DFT results

crystal & symmetry & functional & onset of strong absorption (10 per μm) [eV] & reflectance at 589 nm [%] & refractive index at 589 nm & extinction coefficient at 589 nm & refractive index at 193 nm & extinction coefficient at 193 nm \\
\hline
Aurivillius-phase barium bismuth niobate & - & DD-RSH-CAM & 5.076 & 15.47 & 2.297 & 0.000 & 3.348 & 1.061 \\
CdO7Si2Ti & C2 & DFT-HSE06 & 4.891 & 9.534 & 1.893 & 0.000 & 1.751 & 0.625 \\